Simulation summary

* BaSnO3–BaHf0.5Ti0.5O3 heterointerface grown on BaHf0.5Ti0.5O3(001): a dielectric-dependent hybrid+SOC (remark: this method failed a lab check: barrier for electrons) conduction band step from BaSnO3 to BaHf0.5Ti0.5O3 1.41 eV
* β-Al1.5In0.25Ga0.25O3–β-(Al0.375Ga0.625)2O3 heterointerface grown on β-Al1.5In0.25Ga0.25O3(001): a dielectric-dependent hybrid+SOC conduction band step from β-Al1.5In0.25Ga0.25O3 to β-(Al0.375Ga0.625)2O3 -0.221 eV, calculated energy gap of β-Al1.5In0.25Ga0.25O3 6.34 eV, calculated energy gap of β-(Al0.375Ga0.625)2O3 5.93 eV
* GaAs–AlAs heterointerface grown on GaAs(110): HSE06+SOC conduction band step from GaAs to AlAs 0.0818 eV, valence band step from AlAs to GaAs 0.583 eV, calculated energy gap of GaAs 1.30 eV, calculated energy gap of AlAs 1.97 eV; vs measured: the interface of GaAs with AlAs: conduction band offset 0.29 eV (AlAs's edge is the higher, 300 K), valence band offset 0.42 eV (GaAs's edge is the higher)
* In0.9375Al0.0625P/In0.3125Ga0.6875P on Al0.875Ga0.125As(001): HSE06+SOC conduction band step from In0.9375Al0.0625P to In0.3125Ga0.6875P 0.318 eV, valence band step from In0.3125Ga0.6875P to In0.9375Al0.0625P 0.0340 eV, calculated energy gap of In0.9375Al0.0625P 1.57 eV, calculated energy gap of In0.3125Ga0.6875P 1.93 eV
* Hg0.25Mg0.75S0.875Te0.125–GaAsSb (Sb fraction 0.5) heterointerface grown on InP(110): HSE06+SOC (remark: this method failed a lab check: barrier for electrons) conduction band step from Hg0.25Mg0.75S0.875Te0.125 to GaAs0.5Sb0.5 0.0569 eV
* SiGe (Ge fraction 0.8125)–SiGe (Ge fraction 0.84375) heterointerface grown on Si(001): HSE06+SOC conduction band step from Si0.1875Ge0.8125 to Si0.15625Ge0.84375 0.0155 eV, valence band step from Si0.15625Ge0.84375 to Si0.1875Ge0.8125 -0.0342 eV, calculated energy gap of Si0.1875Ge0.8125 0.571 eV, calculated energy gap of Si0.15625Ge0.84375 0.552 eV
* β-Al0.5In0.25Ga1.25O3/β-Al1.5In0.5O3 on β-Ga2O3(010): a dielectric-dependent hybrid+SOC conduction band step from β-Al0.5In0.25Ga1.25O3 to β-Al1.5In0.5O3 0.573 eV, calculated energy gap of β-Al0.5In0.25Ga1.25O3 5.17 eV, calculated energy gap of β-Al1.5In0.5O3 6.08 eV
* SiGe (Ge fraction 0.25)–SiGe (Ge fraction 0.375) heterointerface grown on Si(001): HSE06+SOC conduction band step from Si0.75Ge0.25 to Si0.625Ge0.375 0.0479 eV, valence band step from Si0.625Ge0.375 to Si0.75Ge0.25 -0.127 eV, calculated energy gap of Si0.75Ge0.25 0.935 eV, calculated energy gap of Si0.625Ge0.375 0.856 eV
* Si0.09375Ge0.875Sn0.03125–Ge heterointerface grown on Ge(001): HSE06+SOC conduction band step from Si0.09375Ge0.875Sn0.03125 to Ge 0.00918 eV, valence band step from Ge to Si0.09375Ge0.875Sn0.03125 -0.0253 eV, calculated energy gap of Si0.09375Ge0.875Sn0.03125 0.732 eV, calculated energy gap of Ge 0.716 eV
* GaAsP (P fraction 0.625)–GaP heterointerface grown on GaP(001): HSE06+SOC conduction band step from GaAs0.375P0.625 to GaP 0.0155 eV, valence band step from GaP to GaAs0.375P0.625 0.313 eV, calculated energy gap of GaAs0.375P0.625 1.89 eV, calculated energy gap of GaP 2.22 eV
* SiGe (Ge fraction 0.5)–Ge heterointerface grown on Si0.5Ge0.5(001): HSE06+SOC conduction band step from Si0.5Ge0.5 to Ge 0.238 eV, valence band step from Ge to Si0.5Ge0.5 -0.525 eV, calculated energy gap of Si0.5Ge0.5 0.968 eV, calculated energy gap of Ge 0.681 eV
* KTa0.25Sb0.75O3–YScO3 heterointerface grown on KTa0.25Sb0.75O3(001): a dielectric-dependent hybrid+SOC (remark: this method failed a lab check: barrier for electrons) conduction band step from KTa0.25Sb0.75O3 to YScO3 4.09 eV
* ZnCdSe (Zn fraction 0.5625)–Zn0.5625Cd0.125Mg0.3125Se heterointerface grown on Zn0.75Cd0.25Se(001): HSE06+SOC conduction band step from Zn0.5625Cd0.4375Se to Zn0.5625Cd0.125Mg0.3125Se 0.406 eV, valence band step from Zn0.5625Cd0.125Mg0.3125Se to Zn0.5625Cd0.4375Se 0.257 eV, calculated energy gap of Zn0.5625Cd0.4375Se 1.79 eV, calculated energy gap of Zn0.5625Cd0.125Mg0.3125Se 2.45 eV
* β-(Al0.375Ga0.625)2O3–β-AlIn0.25Ga0.75O3 heterointerface grown on β-Ga2O3(010): a dielectric-dependent hybrid+SOC conduction band step from β-(Al0.375Ga0.625)2O3 to β-AlIn0.25Ga0.75O3 -0.142 eV, calculated energy gap of β-(Al0.375Ga0.625)2O3 5.78 eV, calculated energy gap of β-AlIn0.25Ga0.75O3 5.73 eV
* In0.0625Al0.125Ga0.8125As–Al0.8125Ga0.1875As0.8125P0.1875 heterointerface grown on GaAs(001): HSE06+SOC conduction band step from In0.0625Al0.125Ga0.8125As to Al0.8125Ga0.1875As0.8125P0.1875 0.0959 eV, valence band step from Al0.8125Ga0.1875As0.8125P0.1875 to In0.0625Al0.125Ga0.8125As 0.491 eV, calculated energy gap of In0.0625Al0.125Ga0.8125As 1.36 eV, calculated energy gap of Al0.8125Ga0.1875As0.8125P0.1875 1.95 eV
* In0.25Ga0.75As0.5P0.5–InGaAs (In fraction 0.0625) heterointerface grown on GaAs(001): HSE06+SOC conduction band step from In0.25Ga0.75As0.5P0.5 to In0.0625Ga0.9375As -0.123 eV, valence band step from In0.0625Ga0.9375As to In0.25Ga0.75As0.5P0.5 -0.242 eV, calculated energy gap of In0.25Ga0.75As0.5P0.5 1.56 eV, calculated energy gap of In0.0625Ga0.9375As 1.19 eV
* GaN–AlGaN (Al fraction 0.8125) heterointerface grown on Al0.8125Ga0.1875N(0001): HSE06+SOC conduction band step from GaN to Al0.8125Ga0.1875N 1.06 eV, calculated energy gap of GaN 3.31 eV, calculated energy gap of Al0.8125Ga0.1875N 5.09 eV
* InAs–GaSb heterointerface grown on InAs(001): HSE06+SOC conduction band step from InAs to GaSb 0.898 eV, valence band step from GaSb to InAs -0.588 eV, calculated energy gap of InAs 0.300 eV, calculated energy gap of GaSb 0.610 eV; vs measured: the interface of GaSb with InAs: conduction band offset 0.92 eV (in size), valence band offset 0.51 eV (GaSb's edge is the higher, 300 K, from measured broken-gap overlap plus InAs gap)
* β-(Al0.125Ga0.875)2O3–β-Ga2O3 heterointerface grown on β-(Al0.125Ga0.875)2O3(001): a dielectric-dependent hybrid+SOC conduction band step from β-(Al0.125Ga0.875)2O3 to β-Ga2O3 -0.181 eV, calculated energy gap of β-(Al0.125Ga0.875)2O3 5.30 eV, calculated energy gap of β-Ga2O3 5.10 eV
* AlAs/GaAs on In0.4375Al0.5625As(110): HSE06+SOC conduction band step from AlAs to GaAs -0.666 eV, valence band step from GaAs to AlAs -0.550 eV, calculated energy gap of AlAs 1.84 eV, calculated energy gap of GaAs 0.624 eV; vs measured: the interface of GaAs with AlAs: conduction band offset 0.29 eV (AlAs's edge is the higher, 300 K), valence band offset 0.46 eV (in size, photoemission)
* In0.25Al0.25Ga0.5As0.25P0.75–AlAs heterointerface grown on GaP0.6875Sb0.3125(110): HSE06+SOC conduction band step from In0.25Al0.25Ga0.5As0.25P0.75 to AlAs -0.213 eV, valence band step from AlAs to In0.25Al0.25Ga0.5As0.25P0.75 0.122 eV, calculated energy gap of In0.25Al0.25Ga0.5As0.25P0.75 2.05 eV, calculated energy gap of AlAs 1.96 eV
* In0.6875Al0.0625Ga0.25As0.6875P0.3125/InAs0.8125P0.1875 on InP(001): HSE06+SOC conduction band step from In0.6875Al0.0625Ga0.25As0.6875P0.3125 to InAs0.8125P0.1875 -0.207 eV, valence band step from InAs0.8125P0.1875 to In0.6875Al0.0625Ga0.25As0.6875P0.3125 -0.190 eV, calculated energy gap of In0.6875Al0.0625Ga0.25As0.6875P0.3125 0.907 eV, calculated energy gap of InAs0.8125P0.1875 0.511 eV
* Zn0.1875Cd0.8125Te/Cd0.6875Mg0.3125Te on Zn0.125Cd0.875Te(001): HSE06+SOC conduction band step from Zn0.1875Cd0.8125Te to Cd0.6875Mg0.3125Te 0.219 eV, valence band step from Cd0.6875Mg0.3125Te to Zn0.1875Cd0.8125Te 0.196 eV, calculated energy gap of Zn0.1875Cd0.8125Te 1.33 eV, calculated energy gap of Cd0.6875Mg0.3125Te 1.74 eV
* HgCdS (Hg fraction 0.5)–Hg0.1875Cd0.1875Mg0.625S0.9375Te0.0625 heterointerface grown on Hg0.5Cd0.5S(001): HSE06+SOC conduction band step from Hg0.5Cd0.5S to Hg0.1875Cd0.1875Mg0.625S0.9375Te0.0625 0.978 eV, valence band step from Hg0.1875Cd0.1875Mg0.625S0.9375Te0.0625 to Hg0.5Cd0.5S 0.234 eV, calculated energy gap of Hg0.5Cd0.5S 1.16 eV, calculated energy gap of Hg0.1875Cd0.1875Mg0.625S0.9375Te0.0625 2.37 eV